When a neutral gallium-on-sulfur antisite defect in hexagonal GaS (32-site supercell) is calculated with DFT-LDA (remark: doubtful: the moment doesn't fit the electron count, so bands are partly filled on this k-mesh), the calculated energy gap between occupied and unoccupied states is 0.000 eV.
When a neutral antimony-on-gallium antisite defect (site 1 of 2) in InGaAlSb2As (space group Pm) (24-site supercell) is calculated with DFT-LDA, the calculated energy gap between occupied and unoccupied states is 0.000 eV.
When WMo3S4Te4 (space group P3m1) is calculated with optB88-vdW, the calculated energy gap between occupied and unoccupied states is 0.041 eV.
When an antimony-on-magnesium substitution (next to 3 S and 1 Se) in Mg2SSe (space group R3m) (substitution level 1/14) is calculated with HSE, the calculated energy gap between occupied and unoccupied states is 1.272 eV, the net spin magnetisation per cell is 1 μB and the max. atomic spin moment m_s is 0.328 μB.
We ran DFT-LDA on WTi3Te8 (space group P-6m2) and found that its calculated energy gap between occupied and unoccupied states is 0.000 eV.
When a neutral silicon-on-germanium antisite defect (site 8 of 15) in Ge15Si (space group Pm) (32-site supercell) is calculated with GFN1-xTB (tight binding), the calculated energy gap between occupied and unoccupied states is 0.000 eV.
We ran GGA-PBE on an oxygen-on-nitrogen substitution in hexagonal InN (25% O doping) and found that its calculated energy gap between occupied and unoccupied states is 0.000 eV.
When CdHg4S5 (space group Imm2) is calculated with WC, the calculated energy gap between occupied and unoccupied states is 0.000 eV.
When a neutral molybdenum-on-sulfur antisite defect (site 3 of 3) in WMoS3Te (space group P3m1) (24-site supercell) is calculated with rev-vdW-DF2, the calculated energy gap between occupied and unoccupied states is 0.000 eV.
We ran GGA-PBEsol on a neutral zinc vacancy (site 4 of 4) in Zn4TeSe3 (space group R3m) (32-site supercell) and found that its calculated energy gap between occupied and unoccupied states is 0.000 eV.
We ran GGA-PBE on a neutral Ga vacancy (site 2 of 2) in InGaAs2 (space group R3m) (32-atom cell) and found that its calculated energy gap between occupied and unoccupied states is 0.000 eV.
When a neutral germanium-on-silicon antisite defect (site 2 of 3) in Ge5Si3 (space group P3m1) (32-site supercell) is calculated with GFN1-xTB (tight binding), the calculated energy gap between occupied and unoccupied states is 0.042 eV.
We ran GGA-PBEsol on a phosphorus-on-arsenic substitution in Ca2AsH (space group P4/mmm) (substitution level 1/8) and found that its calculated energy gap between occupied and unoccupied states is 0.000 eV.
We ran rev-vdW-DF2 on a neutral molybdenum-on-tellurium antisite defect (next to 3 W) in WMoSe2Te2 (space group P3m1) (24-site supercell) and found that its calculated energy gap between occupied and unoccupied states is 0.000 eV.
When a molybdenum-on-niobium substitution in NbAs (space group I41md) (substitution level 1/18) is calculated with SCAN, the calculated energy gap between occupied and unoccupied states is 0.000 eV.
When Ge substituting for P (site 2 of 3) in Nb3AsP2 (space group C2) (1 in 12) is calculated with GGA-PBEsol, the calculated energy gap between occupied and unoccupied states is 0.000 eV.
When SnSiGe2 (space group P1) is calculated with GGA-PBEsol, the calculated energy gap between occupied and unoccupied states is 0.000 eV.
When neutral interstitial hydrogen in Ga3BAs4 (space group P-43m) (32-site supercell) is calculated with PW91, the calculated energy gap between occupied and unoccupied states is 0.000 eV.
We ran GGA-PBEsol on a neutral indium-on-gallium antisite defect in In3GaP2As2 (space group Pm) (32-site supercell) and found that its calculated energy gap between occupied and unoccupied states is 0.000 eV.
When a neutral Ar interstitial in wurtzite HgS (space group P63mc) (36-atom cell) is calculated with WC, the calculated energy gap between occupied and unoccupied states is 0.000 eV.
We ran DFT-LDA on an indium-on-zinc substitution (site 2 of 3) in MgZn3O4 (space group P3m1) (16.7% In doping) and found that its calculated energy gap between occupied and unoccupied states is 0.000 eV.
When Pb substituting for Ga (next to 3 As and 1 P) in CuPt-ordered Ga2PAs (space group R3m) (1 in 14) is calculated with vdW-DF2, the calculated energy gap between occupied and unoccupied states is 0.000 eV.
When Al6O (space group R-3m) is calculated with SCAN, the calculated energy gap between occupied and unoccupied states is 0.000 eV.
We ran DFT-LDA on a gold-on-nickel substitution in cubic perovskite KNiF3 (substitution level 1/6) and found that its calculated energy gap between occupied and unoccupied states is 0.000 eV.